Simulation summary

## LiNbO3-type LiTaO3, Ru_{Li} center
DD-RSH-CAM results
dNN(Ru–O) at q = +5: 1.86 Å
distance of the Ru atom from the lattice site, charge +5: 0.34 Å
dNN(Ru–O) at q = +4: 1.91 Å
distance of the Ru atom from the lattice site, charge +4: 0.27 Å
dNN(Ru–O) at q = +3: 1.93 Å
distance of the Ru atom from the lattice site, charge +3: 0.29 Å

## α-quartz GeO2, Ru_{i} center
DFT-HSE06 results
dNN(Ru–O) at q = +4: 1.83 Å
dNN(Ru–O) at q = +3: 1.89 Å
dNN(Ru–O) at q = +2: 2.05 Å
dNN(Ru–O) at q = +1: 1.98 Å
dNN(Ru–O) at q = 0: 2.10 Å

## anatase TiO2 (I41/amd), Ru on Ti's site
DD-RSH-CAM results
dNN(Ru–O) at q = +1: 1.92 Å
distance of the Ru atom from the lattice site, charge +1: 0.00 Å
dNN(Ru–O) at q = 0: 1.93 Å
distance of the Ru atom from the lattice site, charge 0: 0.00 Å
dNN(Ru–O) at q = -1: 1.97 Å
distance of the Ru atom from the lattice site, charge -1: 0.04 Å